Simulation summary

Formula & Case & Theory & Remark & Result \\
\hline
bare m-HfO2(-111) with adsorbed Cl2 & coverage 0.76 per nm², intact & HSE06-D3//r²SCAN+rVV10 & not checked against measurements; at best metastable, as a reacted form is lower in r2SCAN+rVV10 & ΔE_ads (negative means binding) -0.66 eV \\
CO2 adsorbed at the bare TiN(111) surface terminated by Ti atoms & coverage 1.08 per nm², intact & vdW-DF2 & the same calculation in r2SCAN+rVV10 missed its lab check; the program warned about an electronic state; at best metastable, as a reacted form is lower in r2SCAN+rVV10 & ΔE_ads (negative means binding) -2.72 eV \\
TiCp2Me2 adsorbed on α-cristobalite SiO2(101) with 4.9 single silanols per nm² & coverage 0.61 per nm², intact & rev-vdW-DF2//r²SCAN+rVV10 & the same calculation in r2SCAN+rVV10 missed its lab check & ΔE_ads (negative means binding) -0.70 eV \\
PH3 adsorbed on W(110)-(2×1)-O with 0.5 ML O in threefold hollows & coverage 0.88 per nm², intact & RPBE & not checked against measurements; at best metastable, as a reacted form is lower in r2SCAN+rVV10 & ΔE_ads (negative means binding) -0.52 eV \\
PF3 adsorbed on Ru(0001) precovered with 7.5 O per nm² & 1.59 nm² cell & rev-vdW-DF2 & this method missed its lab check on clean surfaces & binding energy to the surface (negative if bound) -1.62 eV \\
N2 on Ir(111) with 7.8 preadsorbed NH per nm² & 1.03 nm² cell & rev-vdW-DF2 & this method missed its lab check on clean surfaces; the layer rearranges into a higher form than its reference, and a lower one may exist & binding energy to the surface (negative if bound) -0.44 eV; adsorption energy penalty vs. the clean surface (positive = weaker binding) 0.18 eV \\
W(CO)6 on clean Ge(100)-p(2×2) with buckled dimers & coverage 0.78 per nm², intact & HSE06-D3//r²SCAN+rVV10 & the same calculation in r2SCAN+rVV10 missed its lab check; at best metastable, as a reacted form is lower in r2SCAN+rVV10 & ΔE_ads (negative means binding) -0.70 eV \\
MoOCl(ads) on hex. MoSi2(10-11) (Si-term.) & - & rev-vdW-DF2 & this method missed its lab check & binding energy to the surface (negative if bound) -5.46 eV; E_f (vs. Mo(s), HCl(g), H2O(g), H2(g)) -2.01 eV \\
TiI4 on Si(100)-(2×1) with each dimer atom capped by a single Cl & coverage 0.85 per nm², intact & ωB97M-V//r²SCAN+rVV10 & not checked against measurements; at best metastable, as a reacted form is lower in r2SCAN+rVV10 & ΔE_ads (negative means binding) -0.51 eV \\
HfF4 adsorbate on a hydroxylated TiO2(001) anatase surface with a terminal OH coverage of 4.7 per nm² & coverage 0.78 per nm², intact & RPBE-D3//r²SCAN+rVV10 & not checked against measurements; the real surface's reconstruction is left out & ΔE_ads (negative means binding) -0.75 eV \\
MoO2 adsorbed on Mo(110) & - & RPBE//rev-vdW-DF2 & the same calculation in rev-vdW-DF2 missed its lab check; some starts fell apart, so it may be short-lived & binding energy to the surface (negative if bound) -4.81 eV; formation energy E_f with respect to solid molybdenum and gaseous H2O and H2 -1.23 eV \\
SiHCl3 on the Si-terminated (021) facet of TiSi2 in the C49 structure (axis convention a < c < b) & - & rev-vdW-DF2 & this method missed its lab check & binding energy to the surface (negative if bound) -0.34 eV; E_f [HCl(g)/SiH4(g)/H2(g) reference] -2.76 eV \\
CO2 adsorbed on Si0.5Ge0.5(100), with OH on each dimer's Si and H on its Ge, on alternate sides of the row & coverage 0.82 per nm², intact & ωB97M-V//r²SCAN+rVV10 & not checked against measurements; one random arrangement of the alloy; at best metastable, as a reacted form is lower in r2SCAN+rVV10 & ΔE_ads (negative means binding) -0.35 eV \\
SiMe3(NEt2) adsorbed on bare θ-TaN(0001), ending in Ta & coverage 1.12 per nm², intact & rev-vdW-DF2 & the same calculation in r2SCAN+rVV10 missed its lab check; the surface is metastable, as it has a lower form; at best metastable, as a reacted form is lower in r2SCAN+rVV10 & ΔE_ads (negative means binding) -0.83 eV \\
HI/β-Mo2N(001) (mixed Mo/N termination) & - & rev-vdW-DF2 & this method missed its lab check & binding energy to the surface (negative if bound) -0.82 eV \\
HCOOH adsorbed on bare amorphous InGaZnO4 & coverage 0.86 per nm², intact & ωB97M-V//r²SCAN+rVV10 & not checked against measurements; one small patch, and a learned potential made the glass; at best metastable, as a reacted form is lower in r2SCAN+rVV10 & ΔE_ads (negative means binding) -1.43 eV \\
SiH2F2 adsorbate on Ru/Si-terminated RuSi(110) in the CsCl structure & - & r²SCAN+rVV10//rev-vdW-DF2 & the same calculation in rev-vdW-DF2 missed its lab check; some starts fell apart, so it may be short-lived & binding energy to the surface (negative if bound) -1.88 eV; E_f [HF(g)/SiH4(g)/H2(g) reference] -4.49 eV \\
C2H2 adsorbed on Al/Sc-terminated Al3Sc(111) & - & rev-vdW-DF2 & this method missed its lab check & binding energy to the surface (negative if bound) -2.35 eV; formation energy ΔE_f with respect to gaseous CH4 and H2 2.15 eV \\
Rh(211) with adsorbed PF3 & - & RPBE//rev-vdW-DF2 & the same calculation in rev-vdW-DF2 missed its lab check & binding energy to the surface (negative if bound) -1.37 eV; E_f [HF(g)/PH3(g)/H2(g) reference] -2.38 eV \\
AlBrI2 adsorbed on Al-terminated Al3Ta(110) & - & r²SCAN+rVV10//rev-vdW-DF2 & the same calculation in rev-vdW-DF2 missed its lab check & binding energy to the surface (negative if bound) -2.70 eV; E_f (vs. Al(s), HBr(g), HI(g), H2(g)) -5.63 eV \\
EtI adsorbed on amorphous Si3N4 with 4.3 NH2 and 4.3 NH per nm² & coverage 0.86 per nm², intact & rev-vdW-DF2//r²SCAN+rVV10 & not checked against measurements; one small patch, and a learned potential made the glass; the surface is metastable, as it has a lower form & ΔE_ads (negative means binding) -0.50 eV \\
H2 adsorbed on fluorinated α-Al2O3(0001), with 15.3 bridging F per nm² & coverage 0.73 per nm², intact & r²SCAN+rVV10 & not checked against measurements & ΔE_ads (negative means binding) -0.04 eV \\
SiCl4 on 4H-polytype SiC(0001) whose top Si atoms each carry one OH & coverage 1.02 per nm², intact & RPBE-D3//r²SCAN+rVV10 & not checked against measurements; an idealized termination & ΔE_ads (negative means binding) -0.35 eV \\
F adsorbed on a freestanding WSe2 monolayer & coverage 0.66 per nm² & r²SCAN+rVV10 & not checked against measurements & ΔE_ads (negative means binding) -1.52 eV; binding energy relative to ½ F2 (negative = more stable than ½ F2) -0.66 eV \\
clean InAs(110) with adsorbed HCl & coverage 0.64 per nm², intact & rev-vdW-DF2//r²SCAN+rVV10 & the same calculation in r2SCAN+rVV10 missed its lab check & ΔE_ads (negative means binding) -0.48 eV \\
HCl adsorbed on fluorinated MgO(111), with 13.1 bridging F per nm² & coverage 1.09 per nm², intact & RPBE-D3//r²SCAN+rVV10 & not checked against measurements & ΔE_ads (negative means binding) -0.17 eV \\
I(ads) on CoSi(100) with Co/Si termination and 7.7 O(ads) per nm² already present & 1.17 nm² cell & r²SCAN+rVV10//rev-vdW-DF2 & the same calculation in rev-vdW-DF2 missed its lab check on clean surfaces; the surface itself rearranges; the energy of spin polarization is rev-vdW-DF2's; the layer rearranges into a lower form than its reference; the layer has a lower arrangement that the search missed; the slab's lower magnetic state isn't used & binding energy to the surface (negative if bound) -2.95 eV; adsorption energy penalty vs. the clean surface (positive = weaker binding) -0.16 eV \\
SiMe3(NMe2) adsorbed on fluorinated wurtzite ZnO(10-10), with 11.9 F per nm² & coverage 0.75 per nm², intact & HSE06-D3//r²SCAN+rVV10 & not checked against measurements; the surface is metastable, as it has a lower form; a bond of the surface opens & ΔE_ads (negative means binding) -1.51 eV \\
CO adsorbed on bare bixbyite Y2O3(111) & coverage 0.52 per nm², intact & rev-vdW-DF2//r²SCAN+rVV10 & - & ΔE_ads (negative means binding) -0.45 eV \\
CH3I adsorbed on bare Cu(111) & coverage 1.14 per nm², intact & RPBE & the same calculation in r2SCAN+rVV10 missed its lab check & ΔE_ads (negative means binding) -0.03 eV \\
Ru(chd)(CO)3 adsorbed on Al-terminated RuAl(100) precovered with 4.3 C2H5 per nm² & 1.61 nm² cell, chd: 1,3-cyclohexadiene & RPBE//rev-vdW-DF2 & the same calculation in rev-vdW-DF2 missed its lab check on clean surfaces & binding energy to the surface (negative if bound) 0.54 eV; adsorption energy penalty vs. the clean surface (positive = weaker binding) 0.26 eV \\
AlH2(N(CH3)2) adsorbed on Al/Co-terminated CoAl(110) & - & RPBE//rev-vdW-DF2 & the same calculation in rev-vdW-DF2 missed its lab check & binding energy to the surface (negative if bound) -2.87 eV; E_f (vs. Al(s), CH4(g), NH3(g), H2(g)) -0.10 eV \\